First-principles data

Q: What does transition-state theory on HSE06-D3(BJ)//r²SCAN+rVV10 give for the reaction [C2H3O2]* + WF6 → F* + [C2H3O2]WF5 at a full inhibitor layer of acetic acid (bound by AcOH + NH2* → C2H3O2* + NH3; 4.3 per nm²), less one molecule per cell, on amorphous Si₃N₄ film surface with NH₂ and NH site densities of 4.3 and 4.3 nm⁻², respectively (1.16 nm² cell, gas at 10 Pa) (remark: not checked against measurements; a higher saddle may lie on the way; an unconfirmed saddle; its edge-sharing tetrahedra may be unusually reactive; one patch of a glass that a learned potential made; the slab has a lower form; with estimated vibrations)?
A: The log10 of the surface reaction rate constant relative to the adsorbed state, k in s⁻¹, T = 400 °C is 0.0.